First-principles data

HSE06 gives a Ga vacancy near the interface of Al2O3 on GaN(0001) (GaN side of interface 1, the Ga-face (0001) of GaN facing Al2O3, 6.1 Å in, 4 N neighbours) (remark: one site in one model; a metastable level; the defect moves or rebonds away from this site; not converged with the cell's size; a broken-symmetry spin state; this method missed its lab check) a defect transition level (+2/+1) above E_V of GaN of 1.32 eV, an E_C − E_t (+2/+1, GaN) of 1.89 eV, a defect level (+2/+1) above E_V of a-Al2O3 of 1.69 eV and a CTL (+2/+1) depth below the a-Al2O3 CBM of 3.74 eV.
HISS predicts that the H interstitial at SiO2/polar GaN interfaces (depth 2.2 Å in GaN from interface 2 (N-polar (000-1) GaN/SiO2), q = +1: bonded to 1 N, q = -1: bonded to 3 Ga) (remark: one site in one model; the same calculation in HSE06 missed its lab check) has a defect transition level (+1/-1) above E_V of GaN of 3.49 eV.